Calculated properties

Q: What does LAK on r²SCAN geometries give for an O atom (bonded to 3 Ga at 1.85 to 1.95 Å) in amorphous InGaO_x (In/Ga = 1/5) (non-defective cell, melt-quench realization 7) (remark: such values missed their lab check; a learned potential made the glass)?
A: The nuclear quadrupole coupling constant C_Q of ¹⁷O is 6.28 MHz.